DFT results

Q: What does r2SCAN+rVV10 give for orthorhombic Pca2₁ HfO2 (coherent with the (011) plane of the polar phase at -2% biaxial strain, in its own most stable orientation)?
A: The V/N_cation is 32.37 Å3 and the σ∥ (mean in-plane stress, tensile positive) is -8.4 GPa.

Q: What does r2SCAN+rVV10 give for monoclinic (P21/c) HfO2 with Gd on 6.25% of the cation sites and compensating vacancies on 1.56% of the O sites (clamped to the polar phase's (001) plane at -1% biaxial strain, in its own lowest orientation, one quasi-random Hf30Gd2O63 cell)?
A: The V/N_cation is 34.16 Å3 and the σ∥ (mean in-plane stress, tensile positive) is -5.6 GPa.